Calculations on a Cd substitutional on Al (Cd_Al) in cubic Ga7AlAs8 in F-43m (ordered phase of the alloy) with hybrid DFT (HSE06) yield a r_min(Cd–As), charge state q = 0 of 2.56 Å, a Δr(Cd) from the lattice site, q = 0 of 0.02 Å, a r_min(Cd–As), charge state q = -1 of 2.57 Å and a Δr(Cd) from the lattice site, q = -1 of 0.02 Å.